At the r2SCAN+rVV10 level, Y,P co-doped antipolar orthorhombic Pbca HfO2 with 6.25% Y and 6.25% P on the cation sites (zero stress, one Hf28Y2P2O64 special quasirandom structure (SQS)) shows a volume per cation site of 33.52 Å³.
At the HSE06 ΔSCF on r2SCAN+rVV10 geometries level, a surface Al atom (bonded to H and 3 N; 0.1 Å above the adsorbate-free surface's top heavy atom) beside reacted GeH4 (split into GeH3 (on N) and H (on Al)) on bare AlN(10-10) (coverage 1.08 per nm²) (remark: its lab check passed, but had no case like this; other products may be lower) shows a core-level Al 2p3/2 binding-energy shift (relative to the substrate's own line) of 0.43 eV.